According to r2SCAN+rVV10//rev-vdW-DF2, the reaction Ru(C2H5)Cp(CO)2* + O* → Ru(cyclo[CCHCHCHCH])(C2H5)(CO)2* + OH* on Ru(0001) precovered with 7.5 O per nm² (1.59 nm² cell) (remark: the same calculation in rev-vdW-DF2 missed its lab check on clean surfaces' barriers; the clean surface's cell may differ in width) has an energy of the transition state less that on the clean surface, both relative to the gas of 1.22 eV.
At the r2SCAN+rVV10//rev-vdW-DF2 level, the surface reaction SiH4_ads → SiH3_ads + H_ads on Mo(110) with 10.7 × 10¹⁴ cm⁻² of preadsorbed Si (1.12 nm² surface supercell) (remark: the same calculation in rev-vdW-DF2 missed its lab check on clean surfaces' barriers; it binds differently on the clean surface; the clean surface's value is doubtful) shows an energy of the transition state less that on the clean surface, both relative to the gas of 2.74 eV.
At the RPBE//rev-vdW-DF2 level, the reaction Rh(acac)(cod)* → Rh(cyclo[CH2CH2CHCHCH2CHCHCH])(acac)* + H* on Rh(111) precovered with 1.3 acac per nm² (1.57 nm² cell, acac: acetylacetonate, cod: 1,5-cyclooctadiene) shows an energy of the transition state less that on the clean surface, both relative to the gas of 1.03 eV.
At the rev-vdW-DF2 level, the reaction Cu(hfac)2* → Cu(hfac)* + hfac* on Al-terminated θ-CuAl2(001) precovered with 2.7 C2H5 per nm² (1.83 nm² cell, hfac: hexafluoroacetylacetonate) (remark: this method missed its lab check on clean surfaces' barriers; the surface itself rearranges; DFT didn't follow the whole path; it binds differently on the clean surface) shows an energy of the transition state less that on the clean surface, both relative to the gas of 0.41 eV.